First-principles data

[DFT-r2SCAN] tetragonal KN3: basal-plane hole effective mass = 1.4 m_e, c-axis hole mass mh,c = 13 m_e
[r²SCAN+U+rVV10] MgV6O5F19 (P1, no. 1): effective mass of holes at 3° to the b-axis = 4.7 m_e, effective mass of holes at 3° to the a-axis = 24 m_e
[DFT-r2SCAN] Hf2Pd2InSb (I-42d): basal-plane hole effective mass = 0.68 m_e, c-axis hole mass mh,c = 0.72 m_e
[r²SCAN+rVV10] C6H14Cl2Na2O9S2 (C2/c, no. 15): effective mass of holes at 3° to the c-axis = 20 m_e
[r²SCAN+rVV10] BiSbTe3 (P2_1/m, no. 11): hole effective mass along [010] = 0.49 m_e, effective hole mass along a direction tilted 10° from the normal to the a–b plane = 0.63 m_e, effective mass of holes at 10° to the a-axis = 0.69 m_e [expt.: BiSbTe3 (R-3m): hole mass 0.14 m_e (single crystal, cyclotron mass, p-type metallic sample, Shubnikov-de Haas oscillations)]
[r²SCAN+rVV10] Ba5P2O2 (Fmmm, no. 69): c-axis hole mass mh,c = 0.80 m_e, hole effective mass along [010] = 1.3 m_e, hole eff. mass (a direction) = 1.5 m_e
[DFT-r2SCAN] Ag9Si2O8(NO3) (P1, no. 1): hole effective mass at 14° from [111] = 3.4 m_e, effective mass of holes at 10° to the a-axis = 7.8 m_e, hole effective mass at 18° from [01−1] = 20 m_e
[DFT-r2SCAN] Ba(OH)Br (Pnma, no. 62): hole effective mass along [010] = 1.8 m_e, c-axis hole mass mh,c = 2.4 m_e, hole eff. mass (a direction) = 3.4 m_e
[r²SCAN+rVV10] CsC4O3SF9 (P2_1, no. 4): hole eff. mass (a direction) = 3.6 m_e, hole effective mass along [010] = 10 m_e
[r²SCAN+rVV10] Tl2YNpSe4 (P2/m): hole effective mass along [010] = 0.26 m_e
[DFT-r2SCAN] SrPuO3 (Imma, no. 74): hole effective mass along [010] = 1.7 m_e, c-axis hole mass mh,c = 49 m_e
[DFT-r2SCAN] SrEr2O4 (Pnma): c-axis hole mass mh,c = 1.8 m_e, hole effective mass along [010] = 3.1 m_e, hole eff. mass (a direction) = 3.8 m_e
[DFT-r2SCAN] CaZrGeO5 (C2/c, no. 15): c-axis hole mass mh,c = 0.47 m_e, effective hole mass mh along the reciprocal axis a* = 27 m_e, hole effective mass along [010] = 36 m_e
[DFT-r2SCAN] KFeAlH6 (P312, no. 149): basal-plane hole effective mass = 8.3 m_e
[r²SCAN+rVV10] GeO2N (P2/m, no. 10): effective mass of holes at 2° to the a-axis = 2.2 m_e, hole effective mass along [010] = 2.4 m_e, effective hole mass along a direction tilted 2° from the normal to the a–b plane = 24 m_e
[DFT-r2SCAN] Sr2Cu2ZrSe5 (C2/m, no. 12): hole effective mass along [010] = 0.42 m_e, effective mass of holes at 4° to the c-axis = 0.89 m_e, hole mass 4° off the bc-plane normal = 1.6 m_e
[r²SCAN+rVV10] Cs2Ag2ZrSe4 (C222): hole eff. mass (a direction) = 0.64 m_e, c-axis hole mass mh,c = 0.70 m_e, hole effective mass along [010] = 5.4 m_e
[DFT-r2SCAN] Na2Zn3SnP4 (Cm, no. 8): hole effective mass along [010] = 0.19 m_e, c-axis hole mass mh,c = 0.81 m_e, effective hole mass mh along the reciprocal axis a* = 5.2 m_e
[r²SCAN+U] CaInMoF6 (P-31c, no. 163): basal-plane hole effective mass = 2.4 m_e, c-axis hole mass mh,c = 1.7 m_e
[DFT-r2SCAN] Dy2O2Te (I4/mmm, no. 139): basal-plane hole effective mass = 0.32 m_e, c-axis hole mass mh,c = 5.2 m_e
[DFT-r2SCAN] Ba3Gd4O9 (R32, no. 155): basal-plane hole effective mass = 8.0 m_e, c-axis hole mass mh,c = 3.9 m_e
[DFT-r2SCAN] Pb2CdUO6 (P2_1/c, no. 14): hole mass 10° off the bc-plane normal = 1.3 m_e, effective mass of holes at 10° to the c-axis = 1.4 m_e, hole effective mass along [010] = 1.8 m_e
[r²SCAN+rVV10] C12H16F6O6 (P2_12_12, no. 18): c-axis hole mass mh,c = 17 m_e, hole effective mass along [010] = 32 m_e, hole eff. mass (a direction) = 45 m_e
[DFT-r2SCAN] Cd2UOsO8 (Cmmm, no. 65): c-axis hole mass mh,c = 1.7 m_e, hole effective mass along [010] = 2.4 m_e, hole eff. mass (a direction) = 2.7 m_e
[r²SCAN+U+rVV10] NH4V(NH3)O(PO4) (P2_1, no. 4): hole effective mass along [010] = 13 m_e, hole mass 14° off the bc-plane normal = 46 m_e
[r²SCAN+rVV10] CdFeCl14 (P1): hole effective mass at 27° from [101] = 9.7 m_e, hole effective mass at 17° from [10−1] = 14 m_e, hole effective mass at 22° from the normal to the ac plane = 29 m_e
[r²SCAN+U] Sr7CaMnTi7O24 (R3m): basal-plane hole effective mass = 1.9 m_e, c-axis hole mass mh,c = 1.9 m_e
[DFT-r2SCAN] Sr2AgZnF8 (P-1, no. 2): hole effective mass at 2° from [1−10] = 6.1 m_e, hole effective mass at 21° from [11−1] = 36 m_e
[r²SCAN+rVV10] AlS (R-3m, no. 166): basal-plane hole effective mass = 5.2 m_e, c-axis hole mass mh,c = 0.27 m_e
[r²SCAN+rVV10] KInSnCl6 (P312, no. 149): basal-plane hole effective mass = 6.8 m_e, c-axis hole mass mh,c = 4.2 m_e
[r²SCAN+U+rVV10] CsK2MnBr5 (I4/mcm): basal-plane hole effective mass = 6.2 m_e, c-axis hole mass mh,c = 2.3 m_e
[DFT-r2SCAN] gunningite (ZnSO4·H2O): effective mass of holes at 7° to the c-axis = 1.7 m_e, hole effective mass along [010] = 1.9 m_e, hole mass 7° off the bc-plane normal = 12 m_e